First-principles data

Formula	Space group	System	Theory	Remark	Result
reaction iPr-amd* → CH3CH(CH3)NC(CH2)NCH(CH3)CH3* + H* on Co/Si-terminated CoSi2(110)	-	iPr-amd: N,N'-diisopropylacetamidinate	RPBE//rev-vdW-DF2	-	forward activation barrier from the adsorbed reactant 1.54 eV
cubic Y2O3	Ia-3	vanadium (V, which isn't a vacancy) on Y's site, charge -1, spin 3/2, on the Y site with 6 O at a mean 2.28 Å, about S6 symmetry, nucleus: V with 6 O at 2.27 Å, part of the defect and with the most spin	DFT-HSE06	transition-metal guests' couplings missed their lab check; the orbital term is left out, and may be large	smallest-magnitude principal value of the ⁵¹V hyperfine tensor -115 MHz; ⁵¹V principal hyperfine parameter A_ii of intermediate magnitude -135 MHz; largest-magnitude principal value of the ⁵¹V hyperfine tensor -135 MHz; core spin-polarization contribution to A_iso(⁵¹V) -230 MHz
Ge-substituted Pca2₁ Hf0.25Zr0.75O2, 3.12% of cation sites	-	zero stress, single Zr24Hf7GeO64 SQS cell, homogeneous polarization switching with polar and spacer layers interchanged	r2SCAN+rVV10	not checked against measurements; another path to the same state is lower	ferroelectric switching barrier 81.1 meV per formula unit
a (111) superlattice of rock-salt MgO and ZnO	-	2 and 1 cation planes in turn, stress-free, space group P-3m1, pseudocubic axes a ≤ b ≤ c	PBEsol on r2SCAN+rVV10 geometries	not checked against measurements	avg. O Born effective charge (BEC, aa component) -2.09 e; average Z*_bb(O) -2.09 e; Born effective charge along c averaged over all O ions -2.09 e
OZn	-	Li_i–Cu_Zn pair, charge +1, spin 1/2, about C1 symmetry, nucleus: O with 4 Zn at 1.96 to 1.98 Å, 4.79 Å from the atom with the most spin	DFT-HSE06	-	a_iso(¹⁷O) -1.15 MHz; axial component of the ¹⁷O hyperfine tensor, (A∥ − A_iso)/2 -0.56 MHz; electric quadrupole interaction constant eQV_zz/h of O-17 0.16 MHz; asymmetry parameter of the electric-field-gradient (EFG) tensor 0.38; N↑ − N↓ in the atom's Voronoi cell 0.003 electrons; p-orbital spin population in the atom's PAW sphere 0.002 electrons
amorphous In-Zn-O with In:Zn = 1:1	-	defectless	r2SCAN with semicore states	such values missed their lab check; a learned potential made the glass	maximum mean magnitude of the ⁶⁷Zn nuclear quadrupole coupling constant C_Q over 7 quenched samples 23.0 MHz; 1σ scatter of the mean absolute C_Q = e²qQ/h of ⁶⁷Zn over 7 quenched samples 1.3 MHz
perovskite-type BaTiO3 in which calcium replaces 7 of the barium atoms in 8 formula units	-	single SQS cell, stress σ = 0, SG Pm, pseudocubic setting with a ≤ b ≤ c	r2SCAN+rVV10	not checked against measurements; the perovskite cell's tilts and polarity may come from its cation order	maximum deviation of the cell angles from 90° 0.2 °
an O vacancy with added F near the interface of amorphous SiO2 on amorphous InGaZnO4 (model 2)	-	5.7 Å into the amorphous SiO2 from interface 2	DFT-r2SCAN	one site in one model; a lower state of another sort isn't counted; not checked against measurements	binding energy of F relative to a free F atom (positive if bound), Fermi level at the VBM of amorphous InGaZnO4 5.20 eV; detachment energy of fluorine as a free atom when the Fermi level lies at midgap of amorphous InGaZnO4 5.96 eV; energy required to remove the F atom to a free atom, with the Fermi level at the CBM of amorphous InGaZnO4 6.71 eV
amorphous In-Ga-Zn oxide (In:Ga:Zn = 1:1:4)	-	O atom (bonded to 2 In and 2 Zn; 2.58 Å from the defect) at an O vacancy holding one H (charge +1; as H on metal; the missing O was bonded to 1 In and 2 Zn; nearest metals Zn at 1.7 Å, Zn at 1.7 Å, Zn at 2.8 Å, In at 3.0 Å and In at 3.3 Å)	DFT-r2SCAN	such values missed their lab check; a learned potential made the glass; includes a lasting rearrangement of the glass	oxygen-17 quadrupolar coupling C_Q 2.09 MHz; EFG tensor asymmetry 0.83
hydroxylated (001) surface of monoclinic HfO2 with 7.6 bridging OH groups per nm²	-	those unreacted O-H bonds that were held in place (1 per cell) around the step O-H* + (O)2HfCl2* → (O)3HfCl* + HCl (earlier: HfCl4 binds at O-H and loses Cl as HCl, then the grafted group loses Cl as HCl to another O-H; one surface proton had also moved), simulation cell of 1.1 nm²	finite-field PBEsol	not checked against measurements; the product may have lower forms; each bond is taken as a local mode	total integrated IR intensity of their stretching bands after the step (out-of-plane polarization) 9 km/mol
surface reaction CH3CH2OH_ads → CH3CHOH_ads + H_ads on Ir(111) with 7.8 × 10¹⁴ cm⁻² of preadsorbed Cl	-	A = 1.03 nm²	harmonic transition-state theory on r2SCAN+rVV10//rev-vdW-DF2	the same calculation in rev-vdW-DF2 missed its lab check on clean surfaces' barriers; the layer rearranges into a higher form than its reference, and a lower one may exist; the search may have missed a lower arrangement of the layer; the barrier may be too low, as DFT didn't follow the whole path	lg(k_fwd/s⁻¹) at 200 °C 1.9; lg(k_fwd/s⁻¹) at 300 °C 3.8; lg(k_fwd/s⁻¹) at 400 °C 5.1
a-InGaZnO4 at a low density of 5.24 g/cm³	-	O atom (bonded to 2 Ga and 1 Zn; 3.45 Å from the defect) at interstitial H (charge +1; as a hydroxyl; nearest metals Zn at 2.5 Å, In at 2.7 Å, Zn at 3.0 Å, Zn at 3.1 Å and Ga at 3.4 Å)	HSE06 on r2SCAN geometries	such values missed their lab check; a learned potential made the glass; includes a lasting rearrangement of the glass; the sign means little, as η is near 1	oxygen-17 quadrupolar coupling C_Q -5.30 MHz
ordered Hf0.5Zr0.5O2	Pc	Y_Zr center, polar orthorhombic phase, Hf and Zr in alternate (001) planes, charge +1, spin 1, about C1 symmetry, nucleus: Hf with 7 O at 2.05 to 2.22 Å, 3.69 Å from the atom with the most spin	DFT-HSE06	a lower, rearranged state exists	N↑ − N↓ in the atom's Voronoi cell -0.019 electrons; s-orbital spin population in the atom's PAW sphere -0.001 electrons; p-orbital spin population in the atom's PAW sphere -0.001 electrons; atomic d spin population ρ_d (PAW sphere) -0.019 electrons
reaction CoCp(CO)2* → CoCp(CO)* + CO* on Co/Si-terminated CoSi(100) precovered with 20.5 Co per nm²	-	A = 1.56 nm²	harmonic transition-state theory on optB88-vdW//rev-vdW-DF2	the same calculation in rev-vdW-DF2 missed its lab check on clean surfaces' barriers; no saddle was found on the path; may be too fast, as any rise to the separated fragments isn't counted	log10 of the reaction probability per incident gas molecule at 300 °C 0.0
P substituted for one Ti atom 2.2 Å below the TiN(100) surface	-	-	rev-vdW-DF2	this method missed its lab check on pure metals	substitutional incorporation energy (P source: gaseous PH3 minus 3/2 H2, Ti sink: crystalline Ti) 5.67 eV; segregation energy E_seg with respect to the same type of site at a depth of 4.2 Å (negative if this site is favoured) -0.01 eV
Ru(0001) surface with a monolayer of hydrogen adsorbed at fcc hollow sites	-	Si atom (bonded to H and N, and to 3 Ru of the surface) of intact adsorbed SiH3(NEt2), adsorbate coverage of 0.99 per nm²	PBEsol ΔSCF on r2SCAN+rVV10 geometries	not checked against measurements	core-level Si 2p3/2 binding-energy shift (relative to Si bonded to 3 H and N in gaseous SiH3(NEt2), after adding the adsorbate-free surface's work function) -1.10 eV
diffusion of the substitutional Ru–Al-vacancy pair along the Σ3 (112)[1-10] STGB of CsCl-type IrAl	-	-	DFT-r2SCAN	not checked against measurements; the defect's lowest form includes an antisite, and might come apart; a path might leave an antisite behind; not relaxed in its magnetic state	migration energy along [1-10] 2.53 eV
Ga on Hf's site near the interface of amorphous HfO2 on amorphous InGaZn4O7	-	1.2 Å into the amorphous HfO2 from interface 2, at a site bonded to 6 O	DFT-HSE06	one site in one model; a metastable level; not converged with the cell's size; this method missed its lab check	thermodynamic charge-state transition energy (0/-1) measured from the valence band top of amorphous InGaZn4O7 1.01 eV; CTL (0/-1) depth below the a-InGaZn4O7 CBM 1.46 eV; thermodynamic charge-state transition energy (0/-1) measured from the valence band top of amorphous HfO2 1.00 eV; CTL (0/-1) depth below the a-HfO2 CBM 4.56 eV
monoclinic O2Zr	P21/c	Sc_Zr–Ge_Zr pair, charge -1, atom: Sc with 7 O at 2.03 to 2.67 Å, part of the defect	PBEsol ΔSCF on r2SCAN geometries	such values missed their lab check, which had only other elements	ΔE_B(Sc 2p) relative to Sc_Zr (q = -1) 0.00 eV
4H-CSi	-	Vac_C–F_C pair, hk configuration on the C sublattice, M = 1 μB (q = +2) and 0 μB (q = +1), metastable geometry in the +2 charge state	HISS	it has rearranged away from the named sites; such values missed their lab check	emission FWHM at 0 K for electron capture in charge state +2 0.38 eV
ZrO2 (polar orthorhombic, No. 29) doped with Ca and W on 3.12% and 3.12% of the cation sites respectively	-	zero pressure, single Zr30CaWO64 SQS realization, uniform (no nucleation or domain walls) switching through the tetragonal phase	DFT (LDA)	the same calculation in r2SCAN+rVV10 missed its lab check; real films switch at far lower fields	intrinsic switching field from the maximum slope of the energy path, forward 9.6 MV/cm; E_c,int from the path's maximum slope, backward direction 10.0 MV/cm
OH-terminated α-cristobalite SiO2(101) bearing 4.9 single Si–OH groups per square nanometer	-	O atom (in C4H12NO3Si; bonded to 2 O; accepting an H bond from O) of the adsorbed product of the step O-SiH2(NEt2)* + O3 → O-SiH2(NEtCHMe-OOOH)* (earlier: SiH2(NEt2)2 binds at O-H and loses NEt2 as HNEt2), adsorbate coverage of 0.61 per nm²	r2SCAN ΔSCF on r2SCAN+rVV10 geometries	not checked against measurements; the product may have lower forms; less sure, as electrons probably drifted into a level that the hole pulls down	O 1s core-level shift relative to O bonded to 2 O in gas-phase O3 -6.67 eV; ΔE_FS, final-state contribution to the O 1s BE shift relative to O bonded to 2 O in gaseous O3 -2.46 eV
GaN(0001):Cl (3 Cl per 4 top Ga)	-	reaction Ga(tfac)* + Cl* + Htfac(g) → Ga(tfac)2* + HCl(g) (tfac = trifluoroacetylacetonate) at a top Ga atom (originally bonded to 3 N and 2 Cl), cell area 1.05 nm²	RPBE//r2SCAN+rVV10	not checked against measurements; a state may be metastable; crowded by its periodic images; the polar slab has an unscreened field	reaction energy ΔE for taking up the ligand 2.28 eV
alpha-Al2O3	R-3c	Cu_i–La_Al pair, charge +3, spin 1, about C1 symmetry, nucleus: La with 9 O at 2.12 to 2.89 Å, part of the defect, 4.09 Å from the atom with the most spin	DFT-HSE06	hardly checked against measurements for such a metal; the isotropic part lacks core polarization	¹³⁹La isotropic hyperfine coupling constant 5.09 MHz; lanthanum-139 axial hyperfine parameter b (with A∥ = a + 2b) 2.97 MHz